Computed values

Sn2GeSi5 (P1)
functional: DFT (PBEsol)
energy of mixing from Sn3Si5 and Ge3Si5 in the Cm structure: 20.83 meV/atom

SnGe2Si5 (Cm)
functional: DFT (PBE)
energy of mixing from Sn3Si5 and Ge3Si5 in the Cm structure: 17.96 meV/atom